Computed values

compound  symmetry  case  functional  remark  energy of formation [eV/atom]
In<sub>5</sub>NP<sub>4</sub>  R3m  -  r2SCAN  -  -0.20
PtAu5Cu6  Immm  -  PET-OMat-S (machine-learned potential)  -  -0.09
Al<sub>2</sub>Mo<sub>3</sub>Ti<sub>3</sub>  R32  -  TM  doubtful: it includes the strain energy of another functional's geometry  -0.26
BaO<sub>4</sub>Sr<sub>3</sub>  Amm2  -  AM05  -  -2.66
N<sub>2</sub>O<sub>3</sub>Sc<sub>6</sub>  C2/m  -  HSE06  -  -2.46
NbS<sub>8</sub>W<sub>3</sub>  Pm  nanosheet, 1 ML  r2SCAN+D3(BJ)  -  -0.98
Cu<sub>2</sub>La<sub>4</sub>O  I4/mmm  -  BLYP  doubtful: it includes the strain energy of another functional's geometry  -0.90
IrRh2Co2Ni3  Fmmm  -  MACE-MPA-0 (machine-learned potential)  -  0.05
Au<sub>2</sub>Bi<sub>2</sub>Ge  P-1  -  r2SCAN  -  0.09
Ca<sub>4</sub>Se<sub>3</sub>  R-3m  -  r2SCAN  -  -1.94
O<sub>4</sub>VW  Pbcn  -  MS1  not the ground state; doubtful: it includes the strain energy of another functional's geometry  -2.23
Co<sub>4</sub>Ge<sub>2</sub>LaSc<sub>3</sub>Si<sub>2</sub>  I4mm  -  PBEsol  -  -0.72
As<sub>5</sub>Ga<sub>5</sub>InP  Cm  -  TPSS  doubtful: it includes the strain energy of another functional's geometry  -0.31
BiPd<sub>2</sub>  Cmc2<sub>1</sub>  -  HSE06  -  -0.44
Co<sub>2</sub>Ni<sub>2</sub>Pt  R-3m  -  PBEsol  -  0.06
AgBaTe<sub>3</sub>Y  Cmcm  -  SCAN  doubtful: it includes the strain energy of another functional's geometry  -1.43